DFT results

Compound	System	Functional	Remark	¹¹⁵In NQCC (C_Q) [MHz]	EFG tensor asymmetry
InGaZnO₄ (amorphous, quench rate = 270 K/ps)	In atom (bonded to 5 O; 2.63 Å from the defect) at an O vacancy (charge +2; the missing O was bonded to 2 In and 1 Ga; nearest metals Ga at 1.9 Å, In at 2.4 Å, In at 2.6 Å, Ga at 3.5 Å and Ga at 3.5 Å)	r²SCAN	such values missed their lab check, which had only other elements; a learned potential made the glass	186	0.18